compound; symmetry; case; theory; remark; result
Au adatom on free-standing monolayer h-BN; -; -; r²SCAN+rVV10 + SOC; such values missed their lab check; "(+1/0) donor level above the valence band -0.20 eV; CTL (+1/0) w.r.t. vacuum -6.24 eV; (0/−1) acceptor level above the valence band 2.96 eV; CTL (0/-1) w.r.t. vacuum -3.08 eV"
Mo-on-N defect at an inner N position in a single layer of MoSi2N4 in vacuum; -; -; r²SCAN+rVV10 + SOC; such values missed their lab check; "(−1/−2) double acceptor level above the valence band 2.58 eV; (−1/−2) double acceptor level below the conduction band -0.68 eV; CTL (-1/-2) w.r.t. vacuum -2.89 eV"
CuAu-I GaAlAs2; -; molybdenum replacing gallium (MoGa), ordered alloy; DD-RSH-CAM; less sure for a partly filled d or f shell; "(+1/0) donor level above the valence band 1.00 eV; (+1/0) donor level below the conduction band 1.04 eV; (0/−1) acceptor level above the valence band 1.54 eV; (0/−1) acceptor level below the conduction band 0.49 eV"
Si; -; nitrogen-vacancy complex (VSi–NSi), spin-polarized, total moment 1 μB at charge state 0 and 0 μB at charge state -1; DFT (r2SCAN); "the spin is unsure; this method missed its lab check"; "(0/−1) acceptor level above the valence band 0.57 eV; (0/−1) acceptor level below the conduction band 0.20 eV"
InGaZnO4; No. 10; hydrogen–vacancy complex (H_i–V_Ga), ordered cation arrangement, net magnetization 0 μB (q = 0), 1 μB (q = -1), local-minimum rather than ground-state structure for q = 0; DFT (r2SCAN); "one charge is never the lowest (negative U); a lower electronic state was found; this method missed its lab check"; "(0/−1) acceptor level above the valence band 0.09 eV; (0/−1) acceptor level below the conduction band 1.70 eV"
Re_Zr in freestanding 1L ZrNCl (β phase); -; -; dielectric-dependent range-separated hybrid r²SCAN; "depends on the cell's size; such values missed their lab check"; "(+1/0) donor level above the valence band 2.89 eV; (+1/0) donor level below the conduction band 0.99 eV; CTL (+1/0) w.r.t. vacuum -5.08 eV; (0/−1) acceptor level above the valence band 3.47 eV; (0/−1) acceptor level below the conduction band 0.41 eV; CTL (0/-1) w.r.t. vacuum -4.50 eV"
4H-SiC; P63mc; Nb on Si's site, on the quasi-cubic site of Si, net spin 0 μB at charge +1 and 1 μB at charge 0; HISS; this method missed its lab check; "(+1/0) donor level above the valence band 2.28 eV; (+1/0) donor level below the conduction band 1.40 eV"
monoclinic ZrO2; No. 14; nitrogen–fluorine complex (NO–FO), charge-state-specific ground-state geometry; DFT (r2SCAN); "the pair may not be bound; its two charges lie on unlike sites or axes; not checked against measurements"; "(+3/0) transition level above the valence band 0.87 eV; pressure coefficient of ε(+3/0) − EV -2 meV/GPa; pressure derivative of the (+3/0) level depth below the conduction-band minimum 3 meV/GPa"
Pd interstitial within a freestanding 2H-WSe2 monolayer; -; -; dielectric-dependent range-separated hybrid r²SCAN; "the same atoms are lower as another defect; a charge is only barely stable; such values missed their lab check"; "(+2/+1) double donor level above the valence band 0.04 eV; (+2/+1) double donor level below the conduction band 2.53 eV; CTL (+2/+1) w.r.t. vacuum -5.72 eV; (0/−1) acceptor level above the valence band 1.87 eV; (0/−1) acceptor level below the conduction band 0.70 eV; CTL (0/-1) w.r.t. vacuum -3.89 eV"
Co on S's site in free-standing monolayer 2H-MoS2; -; -; dielectric-dependent range-separated hybrid r²SCAN; such values missed their lab check; "(+1/0) donor level above the valence band 1.03 eV; (+1/0) donor level below the conduction band 1.72 eV; CTL (+1/0) w.r.t. vacuum -5.62 eV; (0/−1) acceptor level above the valence band 2.18 eV; (0/−1) acceptor level below the conduction band 0.57 eV; CTL (0/-1) w.r.t. vacuum -4.47 eV"
B4C; No. 8; hydrogen replacing carbon (HC), Wyckoff 2a site, 4-fold coordinated by B, mean neighbour distance 1.56 Å; DD-RSH-CAM; this method missed its lab check; "(+1/0) donor level above the valence band 0.48 eV; (+1/0) donor level below the conduction band 3.53 eV; (0/−1) acceptor level above the valence band 1.03 eV; (0/−1) acceptor level below the conduction band 2.98 eV"
monoclinic HfO2; -; interstitial tantalum atom (Ta_i), spin-polarized, total moment 1 μB at charge state -2 and 0 μB at charge state -3; hybrid DFT (HSE06); one charge is never the lowest (negative U); "(−2/−3) triple acceptor level above the valence band 5.52 eV; (−2/−3) triple acceptor level below the conduction band 0.20 eV"